Computed values

When VTaSi2P2 (space group P4mm) is calculated with BEEF-vdW, the N(E) within ~0.4 eV of EF is 0.257 states/eV per atom.